a-InGaZnO$_4$ (low density, 5.24 g/cc), Ga atom (bonded to 4 O; 3.56 Å from the defect) at an O vacancy holding one H (charge +1; as H on metal; the missing O was bonded to 2 Ga and 1 Zn; nearest metals Ga at 1.8 Å, Ga at 1.9 Å, Zn at 2.6 Å, Zn at 3.0 Å and Zn at 3.2 Å) by r2SCAN (remark: such values missed their lab check; a learned potential made the glass) → ⁷¹Ga QCC (C_Q) 21.4 MHz, asymmetry η$_Q$ of the quadrupole coupling tensor 0.63